First-principles data

Pt3Cu7 [P-1], neutral Pt vacancy (next to 10 Cu and 2 Pt), 30-atom cell by hybrid DFT (HSE06) => N(E) within ~0.4 eV of E_F 0.245 states/eV per atom
TaNb2VN4 [P-6m2], Cr substituting for V, 1 in 4 by HISS+SOC => N(E) within ~0.4 eV of E_F 0.095 states/eV per atom
Fe2Pt3Ni4 [C2/m, monoclinic] by DFT-PBEsol => V/N 12.3 Å^3/atom
LiLa2O3H(010) slab [Immm, orthorhombic], t_film = 7.5 Å by DFT-PBEsol => electron affinity χ 1.51 eV
Sc3Pt7Si4 [P-1] by DFT-PBEsol => N(E) within ~0.4 eV of E_F 0.460 states/eV per atom
V2O5 [P21/c], sheet, 1 layer by DFT (LDA) => E_vac − E_VBM 9.05 eV
AgGaS2 [P3m1, trigonal] by DFT (r2SCAN) => c44 14.61 GPa, polycrystalline Poisson's ratio ν (Hill average) 0.384, polycrystalline longitudinal sound velocity 4.534 km s⁻¹, shear sound speed (polycrystalline) 1.970 km s⁻¹, Debye temperature Θ_D from the average sound velocity 249.0 K; vs experiment: AgGaS2 (I-42d): Poisson's ratio 0.37, Debye temperature 255 K (T -> 0 K)
Ca8Sb5Te [I-4, tetragonal], Pb_Sb (site 1 of 2), substitution level 1/10 by DFT (r2SCAN) (remark: doubtful: the average over energy may be far from the value at the Fermi level itself, and can even change the other way) => N(E) within ~0.4 eV of E_F 0.334 states/eV per atom
UFeGa5 [P4/mmm, tetragonal], neutral V_Ga (12-fold site), 28 atoms per supercell by DFT (LDA) => N(E) within ~0.4 eV of E_F 1.155 states/eV per atom, spin polarization near E_F 27.07 %, net spin magnetization integrated over the cell 5.18 Bohr magnetons, maximum atom-resolved spin moment 1.227 Bohr magnetons
Hf2Pt3(001) slab [I4/mmm, tetragonal], t_film = 21.8 Å by N12 => work function φ 4.80 eV
Ti2Nb3CN4 [P-6m2, hexagonal], neutral V_C, 40 atoms per supercell by DFT (r2SCAN) => average outward displacement of the defect's nearest neighbors 0.105 Å, maximum atomic displacement in the host lattice 0.107 Å
TiV2Ir [Ama2], (110) surface, 7.8 Å film by DFT-PBEsol => work function φ 4.14 eV
FeGe [Pm-3m, cubic] by DFT (r2SCAN) (remark: doubtful) => N(E) within ~0.4 eV of E_F 0.437 states/eV per atom, polycrystalline Poisson's ratio ν (Hill average) 0.390, polycrystalline longitudinal sound velocity 5.488 km s⁻¹
Co5Pt2 [C2/m], (001) surface, 11.4 Å film by hybrid DFT (HSE06) => work function φ 4.43 eV
Ag2CdSiSeTe3(010) slab [Cm, monoclinic], t_film = 8.8 Å by hybrid DFT (HSE06) => electron affinity χ 4.16 eV
TaNb11, (001)-oriented slab, t ≈ 15 Å, outermost Nb atoms replaced with W by HSEsol => calculated band gap 0.00 eV
YCu3P2 [P-1, triclinic], neutral V_P (5-fold site), 24 atoms per supercell by HSE12s => N(E) within ~0.4 eV of E_F 0.193 states/eV per atom
TaPd [P4/nmm], V substituting for Ta, 1 in 16 by DFT (r2SCAN) => N(E) within ~0.4 eV of E_F 0.601 states/eV per atom
Ga6Al2N7P [P3m1, trigonal], neutral V_N (site 4 of 7), 48-site supercell, all Δμ = 0 relative to the elemental phases by hybrid DFT (HSE06) (remark: doubtful: it includes the strain energy of another functional's geometry) => defect formation energy 4.14 eV
InGa5N3PAs2 [Cm, monoclinic] by DFT-PBEsol => N(E) within ~0.4 eV of E_F 0.149 states/eV per atom, ΔE_mix vs. P31m In6N3PAs2 and P31m Ga6N3PAs2 61.91 meV atom⁻¹
Pb4SeTe3 [Cmmm, orthorhombic], neutral Pb_Te (site 2 of 2), 32 atoms per supercell by DFT (r2SCAN) (remark: doubtful: the moment doesn't fit the electron count, so bands are partly filled on this k-mesh) => net spin magnetization integrated over the cell 1.477 Bohr magnetons, maximum atom-resolved spin moment 0.398 Bohr magnetons
Pb8S7Se [Cmmm], neutral Pb-on-S antisite (site 1 of 3), 32-atom cell by hybrid DFT (HSE06) => calculated ε(lowest unoccupied) − ε(highest occupied) 0.000 eV
ZrTa4C5 [I4/mmm, tetragonal], W_Ta (site 2 of 2), substitution level 1/20 by SCAN+rVV10 => N(E) within ~0.4 eV of E_F 0.286 states/eV per atom
MnPdTe2 [R3m, rhombohedral] by r2SCAN+rVV10 => unit cell dimension a 4.121 Å, unit cell dimension c 20.89 Å, density 6.754 g/cm3, average nearest-neighbour interatomic distance 2.672 Å, average layer spacing d_avg 6.964 Å
La3Bi2Te [P-3m1, trigonal], neutral Bi_Te, 24 atoms per supercell by MS0 => N(E) within ~0.4 eV of E_F 0.330 states/eV per atom
Hf4ZrTiN6 [P3], neutral Hf vacancy (site 1 of 2), 36-atom cell by hybrid DFT (HSE06) => N(E) within ~0.4 eV of E_F 0.206 states/eV per atom
Mg3ZnAl3Ge2 [P-62m], (10-10) surface, 17.5 Å film by DFT (r2SCAN) => calculated band gap 0.00 eV
CaRuP [P4/nmm], (101) surface, 10.4 Å film by PET-OMAD-S (machine-learned potential) (remark: doubtful: the cells may differ in a second way, such as a distortion that only some of them made, so their differences needn't come from the stated change) => γ_surf 1.19 J/m²
TiRu4Ge3 [Pmmm] by DFT (r2SCAN) => V/N 13.8 Å^3/atom
LaNb2Al4(100) slab [I4/mmm, tetragonal], t_film = 14.0 Å by DFT (LDA) => N(E) within ~0.2 eV of E_F 0.745 states/eV per atom
NbIrPb [F-43m, cubic] by DFT-PBEsol => modulus of rigidity (Hill average) 58.65 GPa, Hill Young's modulus E_H 158.2 GPa, c11 254.2 GPa, c12 134.7 GPa, c44 57.92 GPa, polycrystalline Poisson's ratio ν (Hill average) 0.349
MgBe2Te3(010) slab [Cc, monoclinic], t_film = 6.3 Å by r2SCAN+D3(BJ) => electron affinity χ 3.37 eV